First-principles data

| Formula | Symmetry | Method | Shear modulus μ [GPa] | E-modulus [GPa] |
|---|---|---|---|---|
| LaPt2B | P6222 | r2SCAN | 35 | 98 |
| BiSbSe2Te | R3m, no. 160 | r2SCAN | 15 | 37 |